DFT results

With r2SCAN+rVV10, we obtain for MoWO4F4 (C2/m, monoclinic) an alloy formation enthalpy from the Cmcm parent compounds WO2F2 and MoO2F2 of 6.352 meV per atom.
Calculations on MoW3O8F8 (Imm2, orthorhombic) with r2SCAN+rVV10 yield an alloy formation enthalpy from the Cmcm parent compounds WO2F2 and MoO2F2 of 3.510 meV per atom.